Measurements on undoped HfO2 (phase not stated) find a band gap of 5.8 eV (approximate value). Calculations on the point defect Vac_{O}[0] (4-fold site) in ferroelectric orthorhombic HfO2 (24-atom cell) with HSE03 yield a calculated widest gap in the density of states around E_F of 2.905 eV and a calculated gap between the highest occupied and lowest unoccupied levels of 2.072 eV.

Calculations on a slab cut parallel to the (101) plane of MnFe (about 8 Å thick ({111} on the underlying cubic axes), with Co for the outermost Mn) with DFT-PBEsol (remark: doubtful) yield a spin polarization around the Fermi energy of 2.78 % and a maximum site-projected spin moment of 1.732 μB.

As measured, TaC (phase not stated) has a mean surface energy of 1.29 J/m² (1373 K). With r²SCAN+rVV10, we obtain for rock-salt TaC (110) (6.3 Å film) (remark: doubtful: it includes the strain energy of another functional's geometry) a surface energy per unit area of 3.76 J m-2.

Calculations on a neutral S interstitial in 2H-MoS2 (space group P63/mmc) (24-atom cell) with DFT-HSE06 yield a calculated widest gap in the density of states around E_F of 0.976 eV and a calculated gap between the highest occupied and lowest unoccupied levels of 0.976 eV.

With DFT-PBEsol, we obtain for the (11-20) surface of In2Ga3As4Sb (space group R3m) (6.3 Å film) a calculated E_g^dir of 0.469 eV.

Calculations on InGaTeSe (space group P2/m) with SevenNet-l3i5 (machine-learned potential) yield an atomic volume of 27.1 Å³ per atom.

With PET-OMat-S (machine-learned potential), we obtain for WMo3N4 (space group P-6m2) a Voigt–Reuss–Hill shear modulus of 209.2 GPa, a Hill Young's modulus E_H of 524.2 GPa, a stiffness matrix element C11 of 602.2 GPa, a stiffness matrix element C12 of 226.9 GPa, a stiffness matrix element C13 of 201.6 GPa and a stiffness matrix element C33 of 727.2 GPa.

With DFT-r2SCAN, we obtain for monoclinic ZnSnO3 (space group C2/m, No. 12) a ΔE_f of -1.70 eV atom⁻¹.